Calculated properties

VMn3Te8, neutral vanadium-on-Mn antisite in a sheet, 36-atom supercell
functional: PBEsol
computed HOMO-LUMO energy gap ΔE_HL: 0.000 eV

delafossite YCuO2 [#166], Ba substitutional on Y (Ba_Y), 1/7 substitution
functional: DD-RSH-CAM
computed HOMO-LUMO energy gap ΔE_HL: 1.591 eV
total spin magnetic moment of the cell: 1 μ_B
maximum local spin moment: 0.825 μ_B